Calculated properties

cubic Mg6Si2NF [No. 225], +1.6% biaxial strain in the (111) plane, other dimensions held
functional: SG4
total energy per atom referenced to zero strain: 4.054 meV per atom
avg. in-plane stress (+ = tension): 2.661 GPa

hexagonal-diamond germanium [No. 194], +4.5% biaxial strain in the (11-20) plane, other dimensions held
functional: HSE06 hybrid DFT
total energy per atom referenced to zero strain: 48.43 meV per atom
avg. in-plane stress (+ = tension): 6.678 GPa

cubic Cs2InBiI6 (cesium indium bismuth iodide) [No. 225], -3% biaxial strain in the (111) plane
functional: PET-OMAD-S (machine-learned potential)
total energy per atom referenced to zero strain: 0.998 meV per atom
avg. in-plane stress (+ = tension): -0.377 GPa

tetragonal Sc-Ti-Pd compound ScTiPd6 [No. 123], -1% biaxial strain in the (001) plane
functional: r2SCAN meta-GGA
total energy per atom referenced to zero strain: 1.829 meV per atom
avg. in-plane stress (+ = tension): -2.119 GPa

monoclinic AlNbO4 [C2/m], +3% shear strain between [100] and [010]
functional: PET-MAD-S 1.6 (machine-learned potential)
total energy per atom referenced to zero strain: 2.108 meV per atom
shear stress τ: 1.882 GPa

cubic BiTlF6 (bismuth thallium fluoride) [No. 225], +1.2% uniaxial strain along [001]
functional: PET-OMat-S (machine-learned potential)
total energy per atom referenced to zero strain: 1.555 meV per atom
uniaxial stress σ (positive in tension): 1.828 GPa

orthorhombic Sn5Pb3Si2 (tin lead silicide) [No. 44], -4.5% biaxial strain in the (010) plane
functional: r2SCAN meta-GGA
remark: doubtful
total energy per atom referenced to zero strain: 33.28 meV per atom

TiPt7 [I4/mmm], +1% biaxial strain in the (001) plane, other dimensions held
functional: PET-OMat-S (machine-learned potential)
total energy per atom referenced to zero strain: 4.718 meV per atom
avg. in-plane stress (+ = tension): 4.746 GPa

Rb2TeSeS4 [P1], +2.4% uniaxial strain along [001]
functional: PET-OMat-S (machine-learned potential)
total energy per atom referenced to zero strain: 0.476 meV per atom
uniaxial stress σ (positive in tension): 0.177 GPa

cesium sodium scandium chloride double perovskite [No. 225], -1% biaxial strain in the (001) plane
functional: GGA-PBEsol
total energy per atom referenced to zero strain: 0.910 meV per atom
avg. in-plane stress (+ = tension): -0.530 GPa

tetragonal Zr-Ta-Fe compound ZrTa2Fe3 [No. 123], +1.2% biaxial strain in the (001) plane
functional: PET-OMat-S (machine-learned potential)
total energy per atom referenced to zero strain: 3.679 meV per atom
avg. in-plane stress (+ = tension): 3.219 GPa

delafossite copper indium oxide, -0.5% uniaxial strain along [1-100]
functional: DFT-LDA
total energy per atom referenced to zero strain: 0.137 meV per atom
uniaxial stress σ (positive in tension): -0.656 GPa

tetragonal Cu-Al compound Cu2Al5 [No. 139], -0.75% biaxial strain in the (100) plane
functional: SevenNet-0 (machine-learned potential)
total energy per atom referenced to zero strain: 0.372 meV per atom
avg. in-plane stress (+ = tension): -0.544 GPa

MgCd2Hg2Se5 [I-4m2], -0.8% biaxial strain in the (001) plane
functional: r2SCAN meta-GGA
total energy per atom referenced to zero strain: 0.518 meV per atom
avg. in-plane stress (+ = tension): -0.328 GPa

orthorhombic La4NiO8 (lanthanum nickel oxide) [No. 65], +1.5% shear strain between [010] and [001]
functional: r2SCAN meta-GGA
total energy per atom referenced to zero strain: -4.472 meV per atom
shear stress τ: 1.054 GPa

orthorhombic Ti-Au compound TiAu4 [No. 62], +1.5% biaxial strain in the (001) plane
functional: r2SCAN meta-GGA
remark: doubtful
total energy per atom referenced to zero strain: 5.624 meV per atom